Calculated properties

a shorted capacitor of tetragonal (P4mm) PbZr0.5Ti0.5O3 (001) between Cr(001) electrodes, 16 cation planes thick, ending in (Zr,Ti)O2 below and PbO above, ordered alloy, bcc Cr strained to fit the film, abrupt single-domain model, polarized toward the top interface, at the interface that the polarization points away from
functional: r2SCAN+rVV10
remark: not checked against measurements
areal density of contacts from the film's Zr to the electrode's Cr: 15.7 per nm²
shortest length of contacts from the film's Zr to the electrode's Cr: 3.00 Å
mean length of contacts from the film's Zr to the electrode's Cr: 3.14 Å